crystal  symmetry  system  theory  remark  net spin on the atom (in its Voronoi cell) [electrons]
HfO₂  Pca2₁  tantalum substitutional on hafnium (TaHf), charge -1, spin 1, about C1 symmetry, nucleus: Hf with 7 O at 2.05 to 2.23 Å, 3.42 Å from the atom with the most spin, mean of 2 alike  PBEsol on HSE06 geometries  the electron may be partly the host's own  0.022